DFT results

r²SCAN predicts that Cs₂PbTe₂ [Ibam] (+1.2% biaxial strain in the (001) plane) has a cell volume per atom of 52.5 A^3/atom.
DFT-LDA predicts that YNi₂P₂ [P4/nmm] has a cell volume per atom of 13.6 A^3/atom.